First-principles data

Task: estimate the PBE0-D3(BJ) result for the gas-phase reaction Sn(NMe2)4 + NH3 → Sn(NH2)(NMe2)3 + HNMe2 (remark: not checked against measurements).
Answer: reaction enthalpy at 298 K -0.3 kJ/mol and reaction entropy at 298 K and 1 bar 41 J/(mol K)

Task: estimate the scalar-relativistic LDA result for a free pair of neutral selenium and indium atoms (state: lowest found, energy reference: free atoms) (remark: not checked against measurements).
Answer: interaction energy (1.4 Å apart) 28.62 eV, interaction energy (1.5 Å apart) 17.30 eV, interaction energy (1.6 Å apart) 9.704 eV, interaction energy (1.8 Å apart) 1.213 eV, interaction energy (2 Å apart) -2.387 eV and interaction energy (2.2 Å apart) -3.655 eV

Q: What does scalar-relativistic r2SCAN give for a free pair of neutral manganese and ruthenium atoms (spin-polarized (unrestricted), lowest state found)?
A: The net number of unpaired spins (0.6 Å apart) is 3, the net number of unpaired spins (0.7 Å apart) is 3, the net number of unpaired spins (0.8 Å apart) is 3, the net number of unpaired spins (0.9 Å apart) is 3, the net number of unpaired spins (1 Å apart) is 3 and the net number of unpaired spins (1.1 Å apart) is 3.

Task: estimate the DD-PBE0 result for interstitial O in a non-crystalline In-Ga-Zn mixed oxide (In:Ga:Zn = 3:2:1 by moles of metal) (at a site where it rests at charge 0 as a peroxide ion, with O bonded to Ga at 1.97 Å, Ga at 2.02 Å, Zn at 2.15 Å, and O bonded to In at 2.18 Å, Zn at 2.24 Å) (remark: a learned potential made the glass; not checked against measurements, and a related check on crystals missed; a single hole may be bound too weakly; one site in one model).
Answer: effective correlation energy U -1.14 eV